[r²SCAN+rVV10] BiCo2F9 in P321, O substituting for F (next to 1 Co), 1 in 27 (remark: not the ground state; doubtful: the cells may differ in a second way, such as a distortion that only some of them made, so their differences needn't come from the stated change): substitution energy = 1.55 eV